Calculations on CaBi2S2O2 (space group Cm) with DFT-LDA (remark: doubtful: the cell and its end members may not have kept one structure) yield an energy of mixing from CaBi2O4 and CaBi2S4 in the C2/m structure of 111.8 meV/atom.